## zinc-blende GaN (#216)
DFT-HSE06 results
theoretical bandgap energy: 3.05 eV
measured: band gap 3.23 eV (zincblende, direct, modulated photoreflectance)

## trigonal BaMnTeO$_6$ (#149), gap: HSE06
r²SCAN+U with the gap of HSE06, with independent particles results
thickness giving an optical density (OD) of 3 at a wavelength of 193 nm: 119 nm
real part of the film's complex refractive index at 193 nm: 2.23
k (film, λ = 193 nm): 0.88

## tetragonal LaMnFeGe$_2$ (#119)
DFT-r2SCAN results
theoretical bandgap energy: 0.00 eV

## C2N2 (Pbca)
DFT-HSE06 results
smallest vertical energy difference, up to 5 eV, between the electron band and the next band near the conduction band edge in HSE06: 0.16 eV
larger of the average electron and hole effective masses in HSE06: 3.69 m_0